Simulation summary

At the r2SCAN level, Sr₃Ni₄Ge₄ (space group Immm, No. 71) shows an enthalpy of formation of -0.48 eV/atom.

According to r2SCAN, LaIr4B4 (space group P42/n) has an enthalpy of formation of -0.64 eV/atom.

At the r2SCAN level, LuZnGe2 (space group P4/mmm) shows an enthalpy of formation of -0.36 eV/atom.

According to r²SCANh, Ba₈Pt₈Te₉O₄₇ (space group P1, No. 1) (no spin) has an enthalpy of formation of -1.50 eV/atom.

At the PBEsol level, Sc₁₆Cu₃₂Ga₁₅As (space group Im-3m, No. 229) shows an enthalpy of formation of -0.41 eV/atom.

At the r²SCAN+rVV10 level, MgZnSeS (space group P3m1, No. 156) shows an enthalpy of formation of -1.22 eV/atom.

In the lab, Zn2SiO4 (R-3) shows a formation enthalpy of -1636.7 kJ/mol (298 K). At the r²SCANh level, Zn₂SiO₄ (space group Pbca, No. 61) shows an enthalpy of formation of -2.25 eV/atom.

According to HSE06, Sc₂SiSe (space group Cmcm, No. 63) has an enthalpy of formation of -1.34 eV/atom.